First-principles data

Task: estimate the r2SCAN+rVV10 with HSE06 band edges result for an Al_{W} center in 2H-tungsten disulfide (remark: a lower state may be missing; the carriers may be the host's own; such peaks were too low in GaN; this method missed its lab check on levels).
Answer: E_em (radiative e⁻ capture, initial charge 0) 1.15 eV

Q: What does rev-vdW-DF2 give for tmm adsorbed on Al-terminated θ-CuAl2(001) (tmm: trimethylenemethane)?
A: The total net Bader charge summed over the adsorbate atoms is -1.51 e, the work-function difference between the surface with and without the adsorbate, one adsorbate per 1.46 nm² is -0.24 eV and the highest harmonic wavenumber of the adsorbate is 3052 cm^-1.